hybrid DFT (HSE06) run on RbNbTe2 (space group P63/mmc) finished: calculated energy gap = 0.88 eV
r2SCAN+U run on rhombohedral W2O3 (space group R-3c) finished: largest site-resolved magnetic moment = 1.28 μ_B, saturation magnetisation μ_0M_s = 0.00 T
DFT (r2SCAN) run on HfAl4C4 (space group R-3m) finished: calculated density = 5.27 g cm⁻³, energy relative to competing phases = 28 meV atom⁻¹, E_coh per atom = 6.08 eV/atom
DFT (r2SCAN) run on monoclinic Nd8O9Se3 (space group P2_1/m) (remark: 4f levels left out) finished: calculated energy gap = 3.08 eV
r2SCAN+rVV10 run on (010)-oriented monoclinic AlBeHgCuTe4 surface (space group Pc) finished: γ_surf = 0.36 J m-2
DFT (r2SCAN) run on tetragonal NbCo6Te4 (space group P4/mmm) finished: calculated density = 7.33 g cm⁻³, energy relative to competing phases = 327 meV atom⁻¹, E_coh per atom = 3.87 eV/atom, Fermi-level density of states = 0.51 per eV per atom
DFT (r2SCAN) run on trigonal V4Mg5O9 (space group P-31m) finished: net magnetization = 0.00 Bohr magnetons per atom
DD-RSH-CAM run on triclinic Al3Be12Mg12Si22P47 (space group P1) finished: calculated energy gap = 1.09 eV
DFT (r2SCAN) run on (010)-oriented orthorhombic AuFeB surface (space group Cmcm), slab: large finished: DFT-r2SCAN adsorption energy of atomic fluorine = 0.52 eV
DFT (r2SCAN) run on CaScMg7Sn (space group P4/nmm) finished: calculated density = 2.53 g cm⁻³, energy relative to competing phases = 105 meV atom⁻¹, E_coh per atom = 2.25 eV/atom, Fermi-level density of states = 0.49 per eV per atom
r2SCAN+rVV10 run on trigonal Au2La8CsGe2As5Te2 (space group P-3m1) finished: specific surface energy of the easiest face in its most favourable termination = 0.48 J m-2, WF of the most easily formed facet in its most stable termination = 0.93 eV
HSE06+D3 run on orthorhombic N8O16P8ClF47 (space group Amm2) finished: calculated energy gap = 3.53 eV